Simulation summary

DFT (PBEsol) gives AlGaTeSe4 (I-4, no. 82) a formation energy of -0.51 eV atom⁻¹.
DFT (r2SCAN) gives a freestanding sheet of MgSn3O4 (C2/m, no. 12) (1L) (remark: doubtful: it includes the strain energy of another functional's geometry) a formation energy of -1.66 eV atom⁻¹.
DFT (r2SCAN) predicts that Fr3CsCuBr3 (Amm2) has a formation energy of -1.39 eV atom⁻¹.
r2SCAN+rVV10 predicts that Na3Sn2F6Cl (R-3c, no. 167) (remark: doubtful: it includes the strain energy of another functional's geometry) has a formation energy of -2.61 eV atom⁻¹.
r2SCAN+SOC gives Ba6Au2Al (Fmmm) (remark: doubtful: it includes the strain energy of another functional's geometry) a formation energy of -0.40 eV atom⁻¹.
DFT (r2SCAN) gives SnGeTa2O6 (C2, no. 5) a formation energy of -2.29 eV atom⁻¹.
hybrid DFT (HSE06) gives Mg2AuAg (Fm-3m, no. 225) (remark: doubtful: it includes the strain energy of another functional's geometry) a formation energy of -0.43 eV atom⁻¹.
r2SCAN-L gives Rh2Ag2Cu10TaAl (Fmm2, no. 42) (remark: doubtful: it includes the strain energy of another functional's geometry) a formation energy of 0.10 eV atom⁻¹.
r2SCAN+D3(BJ) gives Zr2Sn3S3Se7 (Cm, no. 8) a formation energy of -0.90 eV atom⁻¹.
PET-OMat-S (machine-learned potential) gives SnPb7S2Se2Te4 (I4mm) a formation energy of -0.44 eV atom⁻¹.
r2SCAN+rVV10 gives Pd4Au3In2 (C2/m, no. 12) (remark: doubtful: it includes the strain energy of another functional's geometry) a formation energy of -0.39 eV atom⁻¹.
r2SCAN+rVV10 gives Cr23C6-type Co20Al3B6 a formation energy of -0.22 eV atom⁻¹.
DFT (PBEsol) predicts that LaAu3Al3 (Pmmn) has a formation energy of -0.70 eV atom⁻¹.
DFT (PBEsol) predicts that Y2Sc6Sb7As (Imm2, no. 44) has a formation energy of -1.06 eV atom⁻¹.
r2SCAN+SOC gives Ta2WMo8 (C2/m, no. 12) (remark: doubtful: it includes the strain energy of another functional's geometry) a formation energy of -0.08 eV atom⁻¹.
MACE-MPA-0 (machine-learned potential) predicts that MnFeAl2 (Fm-3m, no. 225) has a formation energy of -0.29 eV atom⁻¹.
DFT (PBEsol) gives Rb2ScAgF6 (R-3, no. 148) a formation energy of -2.93 eV atom⁻¹.
Measurements on Sr2SiO4 (P21/c) find a formation enthalpy of -2329 kJ/mol (monoclinic). SevenNet-0+D3(BJ) (machine-learned potential) predicts that β-Sr2SiO4 (P2_1/c, no. 14) has a formation energy of -3.18 eV atom⁻¹.
DFT (PBEsol) predicts that Sc8Sn3GeN2 (Amm2, no. 38) has a formation energy of -1.13 eV atom⁻¹.
PET-OMat-S (machine-learned potential) predicts that Zr3NbC2N2 (P-6m2, no. 187) has a formation energy of -1.20 eV atom⁻¹.
r2SCAN+D3(BJ) gives TiSn2S2Te4 (C2/m, no. 12) a formation energy of -0.47 eV atom⁻¹.
WC gives Hf2TiCrN4 (I-4m2, no. 119) (remark: doubtful: it includes the strain energy of another functional's geometry) a formation energy of -1.79 eV atom⁻¹.
DFT (PBEsol) gives KCuCl2 (R-3m, no. 166) a formation energy of -1.18 eV atom⁻¹.
DFT (PBEsol) predicts that NiPtO3 (R-3, no. 148) (remark: not the ground state) has a formation energy of -0.60 eV atom⁻¹.